Computed values

When CsRbHg3Sn2S8 (space group P1) is calculated with HISS+SOC, the hole effective mass (harmonic mean over directions) is 1.390 m_e and the mixing enthalpy with respect to P-1 Cs2Hg3Sn2S8 and P-1 Rb2Hg3Sn2S8 is 0.513 meV/atom.
We ran optPBE-vdW on a two-dimensional crystal of NiO2 (space group P63mc) (1L) and found that its hole effective mass (harmonic mean over directions) is 3.900 m_e.
When K2Cd2SSe2 (space group C2/m) is calculated with PBEsol (remark: doubtful), the hole effective mass (harmonic mean over directions) is 0.590 m_e.
We ran rVV10 on ordered InTe0.5Se0.5 (space group Cm) (remark: doubtful: it relaxed to a cell whose proportions differ from the given one's by over 8%) and found that its hole effective mass (harmonic mean over directions) is 0.232 m_e.
When AgCuHgSiS4 (space group I-4) is calculated with EV93 (remark: doubtful), the hole effective mass (harmonic mean over directions) is 0.535 m_e.
We ran PBEsol on Fe4TeSe3S4 (space group Cm) (remark: doubtful: the gap is so narrow that the bands may be inverted) and found that its hole effective mass (harmonic mean over directions) is 0.672 m_e.
When Mg3HfTi2N6 (space group C2/m) is calculated with TASK, the hole effective mass (harmonic mean over directions) is 0.440 m_e.
When Ag3VS3Se (space group R3m) is calculated with r2SCAN, the hole effective mass (harmonic mean over directions) is 0.712 m_e and the median energy of optical transitions is 4.025 eV.
When Zn2GeO4 (space group R-3) is calculated with r²SCAN+D3(BJ) (remark: doubtful), the hole effective mass (harmonic mean over directions) is 3.413 m_e.
We ran EV93 on ordered InP0.6As0.4 (space group C2) and found that its hole effective mass (harmonic mean over directions) is 0.182 m_e.
When Al2PBi (space group I-42d) is calculated with r2SCAN, the hole effective mass (harmonic mean over directions) is 0.255 m_e, the G_Hill is 37.74 GPa, the isotropic Young's modulus in the Voigt–Reuss–Hill (VRH) scheme is 94.80 GPa, the elastic modulus C11 is 99.76 GPa, the elastic modulus C12 is 45.97 GPa and the elastic modulus C13 is 48.46 GPa.
When Zn3AsPO8 (space group P1) is calculated with HSE06, the hole effective mass (harmonic mean over directions) is 2.034 m_e and the median energy of optical transitions is 12.71 eV.
When BaSr2Te2S (space group C2/c) is calculated with HSE12s, the hole effective mass (harmonic mean over directions) is 0.427 m_e, the G_Hill is 22.89 GPa, the isotropic Young's modulus in the Voigt–Reuss–Hill (VRH) scheme is 56.88 GPa, the frequency of the highest optical mode at Γ in the computed cell is 211.3 cm-1, the mixing enthalpy with respect to C2/c BaSr2S3 and C2/c BaSr2Te3 is 45.03 meV/atom and the polycrystalline Poisson's ratio ν (Hill average) is 0.243.
We ran HSEsol on ordered Cs0.5Rb1.5NaAs (space group P3m1) (remark: doubtful) and found that its hole effective mass (harmonic mean over directions) is 0.921 m_e.
We ran r2SCAN on SrCaAuAsO6 (space group Cm) (remark: doubtful) and found that its hole effective mass (harmonic mean over directions) is 3.345 m_e.
When Cu2HfSe3 (space group P21/m) is calculated with vdW-DF-C09 (remark: doubtful), the hole effective mass (harmonic mean over directions) is 0.697 m_e.